DFT results

Task: estimate the optB88-vdW result for trigonal titanium disulphide (TiS2) in P-3m1.
Answer: density of states within about 0.2 eV of the Fermi level 0.139 states/eV per atom, shear modulus (Hill average) 30.78 GPa, Young's modulus (Hill average) 75.17 GPa, elastic constant C11 146.7 GPa, elastic constant C12 32.56 GPa and elastic constant C13 14.81 GPa

Q: What does SCAN give for rhombohedral W2CTa in R-3m?
A: The density of states within about 0.2 eV of the Fermi level is 0.570 states/eV per atom and the mean Fermi velocity is 4.098 10⁵ m/s.

Q: What does r2SCAN give for InAl3 in P-6m2 (on the lattice of CdAl3) (remark: doubtful)?
A: The density of states within about 0.2 eV of the Fermi level is 0.384 states/eV per atom and the mean Fermi velocity is 12.49 10⁵ m/s.

Q: What does PBEsol give for orthorhombic ScTaAl2As2 in F222?
A: The density of states within about 0.2 eV of the Fermi level is 0.445 states/eV per atom.

Q: What does r2SCAN give for trigonal ZrTiCl6 in P-31m?
A: The density of states within about 0.2 eV of the Fermi level is 0.419 states/eV per atom, the spin polarisation near the Fermi level is 75.81 % and the largest spin moment on one atom is 0.629 μB.

Q: What does rev-vdW-DF2 give for InBAsSb in R3m?
A: The density of states within about 0.2 eV of the Fermi level is 0.383 states/eV per atom and the mean Fermi velocity is 8.139 10⁵ m/s.

Task: estimate the revPBE result for NaYBi in I4/mmm (-3% biaxial strain in the (001) plane).
Answer: density of states within about 0.2 eV of the Fermi level 0.477 states/eV per atom, energy relative to the unstrained cell 18.39 meV/atom and mean in-plane stress, positive in tension -3.398 GPa

Task: estimate the PBE result for CuBiOTe in P4/nmm (+1% biaxial strain in the (001) plane).
Answer: density of states within about 0.2 eV of the Fermi level 0.093 states/eV per atom, energy relative to the unstrained cell 1.280 meV/atom and mean in-plane stress, positive in tension 1.121 GPa

Q: What does PBEsol give for BaIn4 in I4/mmm?
A: The density of states within about 0.2 eV of the Fermi level is 0.260 states/eV per atom and the melting point is 952.1 K.

Q: What does r2SCAN+rVV10 give for TaReS2Te2 in P-6m2?
A: The density of states within about 0.2 eV of the Fermi level is 0.583 states/eV per atom.

Task: estimate the PBE result for tetragonal NaVO2S in P4/mmm (remark: doubtful).
Answer: density of states within about 0.2 eV of the Fermi level 0.115 states/eV per atom

Task: estimate the WC result for tetragonal LiMgO2 in P4/mmm (external pressure of 10 GPa).
Answer: density of states within about 0.2 eV of the Fermi level 0.605 states/eV per atom and mean Fermi velocity 3.177 10⁵ m/s